Simulation summary

clean Cu(111) surface versus an a-Ta2O5 surface with 4.7 OH groups per nm², initial uptake of (cyclopentadienyl)trimethoxohafnium with no inhibitor, precursor gas at 10 Pa by transition-state theory on r2SCAN+rVV10 (no better than guessing on published processes) (remark: this method missed its lab check on sticking probabilities; first steps on ideal surfaces, not a film's selectivity; one patch of a glass that a learned potential made; the limits are for a further step that takes 1 s or no time; the slab has a lower form; this approach missed its lab check on selectivity) → lower bound on log10 of the ratio of uptake rates, Cu(111) to Ta2O5, at 150 °C -1.7, lower bound on log10 of the ratio of uptake rates, Cu(111) to Ta2O5, at 250 °C -5.2, lower bound on log10 of the ratio of uptake rates, Cu(111) to Ta2O5, at 350 °C -6.6, maximum log10 ratio of uptake rates, Cu(111) over Ta2O5, at 150 °C (upper bound) -0.2, maximum log10 ratio of uptake rates, Cu(111) over Ta2O5, at 250 °C (upper bound) -1.4, maximum log10 ratio of uptake rates, Cu(111) over Ta2O5, at 350 °C (upper bound) -2.4